DFT results

crystal & system & functional & remark & result \\
\hline
amorphous HfO2 with 6.7 OH per 100 Å² of surface & reaction O-[C4H12NSi]* + HfI4 → O-HfI3* + [C4H12NSi]I at a full inhibitor layer of bis(dimethylamino)dimethylsilane (bound by SiMe2(NMe2)2 + H* → SiC4H12N* + C2H7N; 1.7 per nm²), 1.19 nm² supercell & HSE06-D3(BJ)//r2SCAN+rVV10 & not checked against measurements; one patch of a glass that a learned potential made & reaction energy before product desorption, relative to the separated reactants -0.79 eV; overall reaction energy, separated reactants to separated products -0.27 eV \\
the reaction Rh(C2H4)(acac)* → Rh(acac)* + C2H4* on Rh(211) & acac: acetylacetonate & r2SCAN+rVV10//rev-vdW-DF2 & this method puts whole depositions too far uphill; the slab's lower magnetic state isn't used & ΔrE for separately adsorbed species -0.42 eV \\
otherwise Cl-terminated Si(001)-(2×1) with rebonded SB steps & reaction Cl* + H* → HCl(g) (recombinative desorption) at two neighbouring rebonded atoms at a step's foot (Ge-Cl and Ge-H), 4.73 nm² surface cell & HSE06-D3(BJ)//r2SCAN+rVV10 & not checked against measurements; a state with two lone dangling bonds may have a lower, spin-polarized form & ΔE to the non-interacting products (reaction energy) 2.32 eV; surface reaction energy excluding product desorption 1.82 eV; desorption energy of the volatile product 0.50 eV \\
the reaction cyclo[CH2CH2CH2CHCHCH]* → chd* + H* on N/Ti-terminated TiN(100) & chd: 1,3-cyclohexadiene & r2SCAN+rVV10//rev-vdW-DF2 & not checked against measurements & ΔrE for separately adsorbed species 1.14 eV \\
chlorine transfer from adsorbed SiClN(CH3)2 to the Si-terminated TiSi(210) surface (b < c < a setting) to form adsorbed SiN(CH3)2 & - & r2SCAN+rVV10//rev-vdW-DF2 & not checked against measurements & ΔrE for separately adsorbed species 0.05 eV \\
bare W(110) & reaction AlMe3 → AlMe2* + Me* (AlMe3 = trimethylaluminium) at a full inhibitor layer of bis(dimethylamino)dimethylsilane (bound by SiMe2(NMe2)2 → SiC4H12N* + C2H6N*; 1.3 per nm²), less one molecule per cell,, 1.48 nm² cell & optB88-vdW//r2SCAN+rVV10 & not checked against measurements & reaction energy before product desorption, relative to the separated reactants -1.94 eV \\
SiCH₃(a) + H(a) → CH₄(a) + Si(a) on Cu(111) & - & optB88-vdW//rev-vdW-DF2 & not checked against measurements & ΔrE for separately adsorbed species 0.29 eV \\
reaction Ru(Me-amd)(CO)* → Ru(Me-amd)* + CO* on Ru/Si-terminated CsCl-type RuSi(110) & Me-amd: N,N'-dimethylacetamidinate & r2SCAN+rVV10//rev-vdW-DF2 & this method puts whole depositions too far uphill & ΔrE for separately adsorbed species 0.72 eV \\
clean Si(001)-2×1, strained by −3.0% in its plane, with its top layer of As & reaction 2 As (top layer) → As2(g) + a dimer vacancy (desorption of a group V dimer) at the two atoms of one dimer (bare As and bare As), 2.22 nm² surface cell & rev-vdW-DF2//r2SCAN+rVV10 & not checked against measurements; for the first to leave a perfect terrace & ΔE to the non-interacting products (reaction energy) 5.25 eV \\
reaction Al(CH3CH(CH2)CH3)2(Me-amd)* → Al(CH3CH(CH2)CH3)2* + Me-amd* on Al-terminated θ-CuAl2(001) & Me-amd: N,N'-dimethylacetamidinate & rev-vdW-DF2 & this method puts whole depositions too far uphill & ΔrE for separately adsorbed species 0.16 eV \\
reaction Al(CH3CH(CH2)CH3)2(CH3O)* → Al(CH3CH(CH2)CH3)2* + CH3O* on Al-terminated Al3Ta(110) & - & RPBE//rev-vdW-DF2 & this method puts whole depositions too far uphill; a bond is so stretched that an adsorbate may be little more than its pieces & ΔrE for separately adsorbed species 0.54 eV \\
the reaction AlClI* → AlI* + Cl* on Al/Ni-terminated NiAl(110) & - & r2SCAN+rVV10//rev-vdW-DF2 & this method puts whole depositions too far uphill & ΔrE for separately adsorbed species 0.36 eV \\
Ru(0001) (clean surface) & reaction butanal → C4H7O* + H* (by C-H scission), 1.01 nm² supercell & optB88-vdW//r2SCAN+rVV10 & not checked against measurements & E(adsorbed products) − E(separated reactants), with the surface annealed -1.74 eV \\
clean InAs(110) surface & reaction Si (adatom) + In (top layer) → Si (top layer) + In (adatom) (an adatom's exchange into the top layer), 1.57 nm² surface cell & RPBE//r2SCAN+rVV10 & not checked against measurements & energy of the products relative to the reactants -1.39 eV \\
the reaction AlH3F* → AlH3* + F* on Al/Rh-terminated RhAl(110) & - & rev-vdW-DF2 & this method puts whole depositions too far uphill & ΔrE for separately adsorbed species 1.00 eV \\
Si(100)-(2×1):H with one H per dimer atom & reaction Si-H* + Ru(EtCp)(dmpd) → Si-Ru(dmpd)* + EtCpH (with further changes of bonds; Ru(EtCp)(dmpd) = (2,4-dimethylpentadienyl)(ethylcyclopentadienyl)ruthenium), 1.18 nm² supercell & rev-vdW-DF2//r2SCAN+rVV10 & not checked against measurements & reaction energy before product desorption, relative to the separated reactants 0.27 eV \\
surface reaction CO(ad) → C(ad) + O(ad) on Ir(111) with coadsorbed carbon at 3.9 atoms/nm² & surface cell area 1.03 nm² & r2SCAN+rVV10//rev-vdW-DF2 & not checked against measurements; the search may have missed a lower arrangement of the layer & ΔrE for separately adsorbed species 2.36 eV \\
elementary step BH2Cl* + * → BH2* + Cl* on Mo(321) & - & RPBE//rev-vdW-DF2 & not checked against measurements & ΔrE for separately adsorbed species -1.49 eV \\
amorphous SiO2 with 4.1 OH per 100 Å² of surface & reaction O-H* + Ru(PhEt)(Et-chd) → O-Ru(PhEt)(Et-chd·H)* (Ru(PhEt)(Et-chd) = (1-ethyl-1,4-cyclohexadiene)(ethylbenzene)ruthenium) at a full inhibitor layer of butylphosphonic acid (bound by BuPO3H2 + OH* → PC4H10O3* + H2O; 3.4 per nm²), less one molecule per cell,, 1.45 nm² supercell & r2SCAN+rVV10 & not checked against measurements; a spectator ligand has slipped on or left its metal; one patch of a glass that a learned potential made; the slab has a lower form & reaction energy before product desorption, relative to the separated reactants 0.76 eV \\
reaction HI* → H* + I* on Si-terminated HfSi(210) (axes b < c < a) & - & rev-vdW-DF2 & not checked against measurements & ΔrE for separately adsorbed species -1.31 eV \\
the reaction CH3CH2CH* → CH3CH2C* + H* on Si-terminated C54-TiSi2(111) & - & rev-vdW-DF2 & not checked against measurements & ΔrE for separately adsorbed species 0.08 eV \\
reaction chain-C6* → 2 CCC* on Co/Si-terminated CoSi(100) & chain-C6: a chain of bare carbon atoms & optB88-vdW//rev-vdW-DF2 & not checked against measurements & ΔrE for separately adsorbed species 0.48 eV \\
amorphous Si36N22C28H54 (SiCN:H, [H] = 39 at.%) & reaction Si-C + HF → Si-F + H-C of one molecule with one Si-C bond, one typical bond, r = 1.89 Å, θ(Si–C–X) = 107°/110°/115°, nearest neighbors of attacked Si: 3 N and 1 C, of leaving C: 2 H and 2 Si & r2SCAN+rVV10 & this method missed its lab check on reaction energies; the glass is a bond-switching model & ΔE_rxn (vs. free molecule + empty glass, negative = favourable) -0.56 eV \\
clean Si(001)-2×1 at an in-plane strain of +3.0% & reaction Sn (adatom) + Si (top layer) → Sn (top layer) + Si (adatom) (an adatom's exchange into the top layer), 2.51 nm² surface cell & HSE06-D3(BJ)//r2SCAN+rVV10 & not checked against measurements; its electronic state is in doubt & energy of the products relative to the reactants 0.19 eV \\
the reaction AlCl4* → AlCl3* + Cl* on Al/Co-terminated CoAl(110) & - & RPBE//rev-vdW-DF2 & this method puts whole depositions too far uphill; a bond is so stretched that an adsorbate may be little more than its pieces & ΔrE for separately adsorbed species -0.12 eV \\
amorphous TiO2 with 4.1 OH per 100 Å² of surface & reaction SiMe3(NMe2) → SiC5H15N(H)* (in which the surface's O-H bond parts, with what it took from the surface in brackets; SiMe3(NMe2) = (dimethylamino)trimethylsilane), 1.46 nm² supercell & r2SCAN+rVV10 & not checked against measurements; one patch of a glass that a learned potential made & reaction energy before product desorption, relative to the separated reactants -1.56 eV \\
vitreous Ta2O5 & reaction Ta-O + H2 → Ta-H + H-O of one molecule with one Ta-O bond, breaking one 1.92 Å bond, chosen for its low saddle-point energy, between an attacked Ta with 5 O ligands and a leaving O linking 2 Ta at an angle of 132° & PBE0-D3(BJ) on r2SCAN+rVV10 geometries & the same calculation in r2SCAN+rVV10 missed its lab check on reaction energies; a learned potential made the glass; the search is unsure in glasses with a metal; reducing the cations instead may be far more favourable; the attacked bond doesn't fully break & ΔE_rxn (vs. free molecule + empty glass, negative = favourable) 0.29 eV \\
F-doped silicon oxide (SiOF) with 7 at.% F (amorphous Si36F8O68 model) & reaction Si-F + H2 → Si-H + HF of one molecule with one Si-F bond, lowest located in a site search for this bond type & r2SCAN on r2SCAN+rVV10 geometries & the same calculation in r2SCAN+rVV10 missed its lab check on reaction energies; the glass is a bond-switching model & reaction energy (relative to the gas-phase molecule and pristine glass, by-product in the gas phase, negative if exothermic) 1.38 eV \\
AlF3* → AlF2* + F* on Al/Ir-terminated IrAl(110) & - & r2SCAN+rVV10//rev-vdW-DF2 & this method puts whole depositions too far uphill & ΔrE for separately adsorbed species 0.79 eV \\
the reaction Ti(CH3)2(Cp)* → Ti(CH3)2* + (Cp)* on Al-terminated Al3Ti(110) & - & rev-vdW-DF2 & this method puts whole depositions too far uphill & ΔrE for separately adsorbed species 0.53 eV \\
reaction SiF* + H* → HF* + Si* on Ni/Si-terminated NiSi(010) (axes b < a < c) & - & RPBE//rev-vdW-DF2 & not checked against measurements & ΔrE for separately adsorbed species 1.76 eV \\
a-Al2O3 with F at an areal density of 7.2 × 10¹⁴ cm⁻² & etch step *AlF + HCl(g) → *AlF-Cl + H (on 1 O) (HCl splitting its H-Cl bond), at a site with one Al that starts bonded to F at 1.78, O at 1.80, O at 1.88, O at 1.88 and O at 1.88 Å, 1.11 nm² cell & HSE06-D3(BJ)//r2SCAN+rVV10 & not checked against measurements; a surface atom is also pulled from its site; one patch of a glass that a learned potential made; one site of one small amorphous model; the surface is metastable, as it has a lower form & reaction energy from separated reactants to product -1.14 eV \\